Calculated properties

otherwise clean c(4×4)α-reconstructed GaAs(001), reaction Cl* → Cl(g) (desorption of a radical) at a surface Ga atom, a neighbouring As bears nothing, the dimer is the middle one of its block, 1.28 nm² cell / HSE06-D3(BJ)//r²SCAN+rVV10 (remark: not checked against measurements; its electronic state is in doubt) / desorption energy: 3.00 eV